{"compound": "amorphous HfO2 with 6.7 OH per nm²", "system": "reaction O-H* + ZrCp(NMe2)3 → O-Zr(C5H5)(NMe2)2* + HNMe2 (ZrCp(NMe2)3 = (cyclopentadienyl)tris(dimethylamido)zirconium) at a full inhibitor layer of aniline (bound by aniline + OH* → C6H6N* + H2O; 4.2 per nm²), 1.19 nm² cell", "method": "optB88-vdW//r²SCAN+rVV10", "remark": "not checked against measurements; a surface atom is drawn up, over an unknown barrier; from a constrained structure, not a true saddle; one patch of a glass that a learned potential made", "ΔE‡ relative to the separated reactants [eV]": 0.91, "activation energy from the adsorbed state [eV]": 1.86}